At the r2SCAN meta-GGA level, Pd3Au7 (P3) shows a magnetic moment per atom of 0.00 μB per atom. At the r2SCAN+U+rVV10 level, CaMn2Si4O12 (P-1) shows a magnetic moment per atom of 0.00 μB per atom. According to DFT (PBEsol), Ta11Ru6Hg2 (I4/mmm) has a magnetic moment per atom of 0.00 μB per atom. At the r2SCAN+rVV10 level, GaAlS3 (P321) shows a magnetic moment per atom of 0.00 μB per atom.